DFT results

MACE-MPA-0 (machine-learned potential) run on Al4PN2Sb (P-4m2, #115) (remark: without LO-TO splitting) finished: highest phonon wavenumber at q = 0 (without LO–TO splitting) = 526 cm⁻¹
PBEsol run on YCu (P6_3/mmc, #194) (remark: without LO-TO splitting) finished: highest phonon wavenumber at q = 0 (without LO–TO splitting) = 297 cm⁻¹
EAM (force field) run on AlAu3 (Pm-3m, #221) (remark: without LO-TO splitting) finished: highest phonon wavenumber at q = 0 (without LO–TO splitting) = 213 cm⁻¹
PET-OMat-S (machine-learned potential) run on In5N3As2 (R3m, #160) (remark: without LO-TO splitting) finished: highest phonon wavenumber at q = 0 (without LO–TO splitting) = 508 cm⁻¹
r²SCAN run on KTlH2F4 (I422, #97) (remark: without LO-TO splitting) finished: highest phonon wavenumber at q = 0 (without LO–TO splitting) = 1323 cm⁻¹
HSE06 run on HfCuP (P-6m2, #187) (remark: without LO-TO splitting) finished: highest phonon wavenumber at q = 0 (without LO–TO splitting) = 404 cm⁻¹
PBEsol run on Cu2CdGeS2Te2 (Fmm2, #42) (remark: without LO-TO splitting) finished: highest phonon wavenumber at q = 0 (without LO–TO splitting) = 306 cm⁻¹
PBEsol run on Ti3MoC2N2 (P4mm, #99) (remark: without LO-TO splitting) finished: highest phonon wavenumber at q = 0 (without LO–TO splitting) = 653 cm⁻¹
PET-OMAD-S (machine-learned potential) run on Ge3SeTe2 (Immm, #71) (remark: without LO-TO splitting) finished: highest phonon wavenumber at q = 0 (without LO–TO splitting) = 147 cm⁻¹
LDA run on Ca3GaO (Pm-3m, #221), (001) biaxial strain, ε = -0.8% (remark: without LO-TO splitting) finished: highest phonon wavenumber at q = 0 (without LO–TO splitting) = 355 cm⁻¹
PBEsol run on TaB (Cmcm, #63), applied [100]–[010] shear of +3% (remark: without LO-TO splitting) finished: highest phonon wavenumber at q = 0 (without LO–TO splitting) = 611 cm⁻¹
LDA run on Cu3Au-type HfPt3, (001) biaxial strain, ε = -2.25% (remark: without LO-TO splitting) finished: highest phonon wavenumber at q = 0 (without LO–TO splitting) = 189 cm⁻¹